Simulation summary

Q: What does r²SCAN give for S trapped at a vacancy of Si in Si2Ta (#180) (5 Ta and 7 Si around the sulfur atom) (remark: not checked against measurements)?
A: The interstitial S–vacancy binding energy without zero-point correction (positive = attractive) is 6.18 eV and the E_b of interstitial S to the vacancy (with ZPE, E_b > 0 for attraction) is 6.19 eV.